Simulation summary

With DFT (r2SCAN), we obtain for the (11-24) facet of YZrB4 in P6/mmm a surface energy of 2.58 J/m2.

Calculations on the (103) facet of PrAg2Si2 in I4/mmm with DFT (r2SCAN) yield a surface energy of 1.18 J/m2.

Calculations on the (10-10) surface of Fe2Co3Si in P-3m1 with DFT (r2SCAN) yield a surface energy of 2.70 J/m2.

With r²SCAN+rVV10, we obtain for the (111) facet of NaBrF4 in I4/mcm a surface energy of 0.36 J/m2.

Calculations on the (211) facet of Ti3P in P4_2/n with DFT (r2SCAN) yield a surface energy of 2.18 J/m2.

With DFT (r2SCAN), we obtain for the (33-1) surface of CuCdAlTe3 in Cc a surface energy of 0.38 J/m2.

With r²SCAN+rVV10, we obtain for the (111) facet of Sr2Pd3Bi5 in Cmc2_1 a surface energy of 0.71 J/m2.

Calculations on the (001) facet of PdIn4 in P4/nbm with r²SCAN+rVV10 yield a surface energy of 0.60 J/m2.